Calculated properties

At the HSE06 on r2SCAN geometries level, an O atom (bonded to 1 Ga and 2 Zn; to 2 Ga and 2 Zn without the defect; 3.20 Å from the defect) at interstitial H (charge -1; as H on metal; nearest metals Zn at 1.6 Å, Ga at 2.4 Å, Ga at 2.6 Å, Zn at 3.3 Å and Zn at 3.4 Å) in amorphous InGaZnO4 generated with a cooling rate of 270 K/ps (remark: such values missed their lab check; a learned potential made the glass; usually not the lowest form at this charge; includes a lasting rearrangement of the glass) shows a ¹⁷O quadrupolar coupling constant C_Q of -5.25 MHz.
At the r2SCAN on r2SCAN+rVV10 geometries level, a surface O atom (bonded to Si, and to Si of the adsorbate; 0.1 Å above the adsorbate-free surface's top heavy atom) beside the adsorbed product of the step O-SiHCl2* + H2O → O-SiHCl(OH)* + HCl (earlier: SiHCl3 binds at O-H and loses Cl as HCl) on OH-terminated α-cristobalite SiO2(101) bearing 4.9 single Si–OH groups per square nanometer (coverage 0.61 per nm²) (remark: the product may have lower forms) shows a Bader charge on O in the ground state of -1.63 e and a net Bader charge of the core-ionized oxygen atom, core-hole charge included of -0.91 e.
At the PBEsol ΔSCF on r2SCAN+rVV10 geometries level, an N atom (in C6H18N3Sn; bonded to 2 C and Sn; N-C 1.41 to 1.45 Å, N-Sn 2.12 Å) of reacted Sn(NMe2)4 (split into C6H18N3Sn (on Ru) and C2H6N (on Ru)) on Ru(0001) with a quarter monolayer of atomic oxygen adsorbed at hcp hollows in a (2×2) arrangement (coverage 0.99 per nm²) (remark: its lab check passed, but had no case like this; other products may be lower) shows a N 1s core-level binding energy (CLBE, Fermi-level reference, aligned to one measured peak) of 397.77 eV.
At the r2SCAN+rVV10 level, the reaction GeH2* → Ge* + H2(g) (elimination from an adsorbed fragment; the group's H leaves with one of its own H atoms) bridging neighbouring atoms of two dimers in one row (Si and Si) on otherwise clean Si(001)-2×1 (2.36 nm² cell) shows a ZPE correction to the barrier of -0.11 eV.